Calculated properties

InGaZnO4 in the amorphous phase, O atom (bonded to 2 Ga and 1 Zn; 3.78 Å from the defect) at interstitial H (charge -1; as a hydroxyl; nearest metals Zn at 2.3 Å, In at 2.4 Å, Zn at 2.4 Å, Zn at 2.5 Å and Zn at 2.8 Å) by HSE06 on r²SCAN geometries (remark: such values missed their lab check; a learned potential made the glass; it may ionize in a larger cell; metals trap two of the electrons, and in HSE06 such forms are almost never as stable as charge +1; includes a lasting rearrangement of the glass) => ¹⁷O quadrupole coupling constant (C_Q) 4.32 MHz